Simulation summary

Ti5Si2P in I4/mcm / r2SCAN / nearest neighbours (Si–Si): 2.40 Å / nearest neighbours (Ti–Si): 2.52 Å / nearest neighbours (Ti–P): 2.66 Å